Crystal & Space group & Method & Result \\
\hline
Y3MnGa3Ge2 & P-62m & r²SCAN & net spin moment 0.00 Bohr magnetons per atom \\
ScAg5 & P-62m & r²SCAN & elastic constant C11 148 GPa; elastic constant C12 91.8 GPa; elastic constant C13 62.6 GPa; elastic constant C33 163 GPa; elastic constant C44 24.3 GPa \\
C13H14O4 & P-1 & r2SCAN+rVV10 shifted to the HSE06 gap & optical absorption edge at 1 μm⁻¹ (direct transitions only) 5.94 eV; theoretical absorption onset relative to the band gap 0.05 eV; optical absorption edge at 10 μm⁻¹ (direct transitions only) 6.34 eV; coefficient of direct absorption for 589 nm light 0.00 per μm; ideal solar cell efficiency for a 0.5 μm thick absorber with direct absorption only 0.0 % \\
Sc2ZrPd5 & Pbam & r²SCAN & resistivity × MFP, worst axis 20.2 ×10⁻¹⁶ Ω m² \\
K2Cr2SnS6 & C2/m & r²SCAN & tin 5p occupation number per atom 2.0; sulfur 3p occupation number per atom 4.8; centre of gravity of the occupied S 3p states with respect to the top of the valence band -2.10 eV \\
AcHI2 & R3m & r2SCAN+rVV10 & m_e* (∥ ab) 0.45 m_e; conduction-band effective mass along c 2.3 m_e \\
BaGeTe3 & C2/m & r2SCAN+rVV10 & ΔE_hull 98 meV/atom; cohesive energy 3.59 eV atom⁻¹; mass per unit volume 5.45 g/cm3; formation energy with SOC -0.824 eV atom⁻¹ \\
Fr3GaF6 & Fm-3m & r²SCAN & mean atoms-in-molecules (AIM) basin volume for Fr 38.9 Å^3; mean atoms-in-molecules (AIM) basin volume for Ga 6.5 Å^3; mean atoms-in-molecules (AIM) basin volume for F 15.9 Å^3 \\
Li2La3Pb4 & C2/m & r²SCAN & electric field gradient (EFG) V_zz at lithium nuclei 0.05 ×10²¹ V/m²; electric field gradient asymmetry η at the lithium nucleus 0.23; magnitude of the Li quadrupole coupling constant 0.051 MHz; highest nuclear quadrupole resonance frequency of lithium 0.026 MHz \\
Na4RhPu3S8 & R-3m & r²SCAN & Rh spin moment magnitude (with SOC) 0.27 Bohr magnetons; Pu spin moment magnitude (with SOC) 4.47 Bohr magnetons; total spin magnetization with SOC 14.54 μB per formula unit \\
HoIrSi & Pnma & r²SCAN & bulk modulus B_0 159 GPa \\
Cr(SO4)F & P-1 & r2SCAN+U & shortest S–O bond length 1.47 angstrom; shortest Cr–F bond length 1.91 angstrom \\
SrMn6O11 & Cmc2_1 & r2SCAN+U & elastic constant C11 332 GPa; elastic constant C12 141 GPa; elastic constant C13 95.3 GPa; elastic constant C22 269 GPa; elastic constant C23 122 GPa; elastic constant C33 240 GPa \\
Ru2GaGe & P4/mmm & r²SCAN & shortest Ru–Ga bond length 2.60 angstrom; shortest Ru–Ge bond length 2.60 angstrom \\
C11H16N2O6Zn & P1 & r2SCAN + spin-orbit coupling & energy separation of the spin-split valence bands 0.00 meV; SOC-induced conduction-band spin splitting 0.00 meV \\
LaCu3Zn2 & Cmcm & r²SCAN & ε_2^inter(3 eV) 11; ε_2^inter(5 eV) 6.5 \\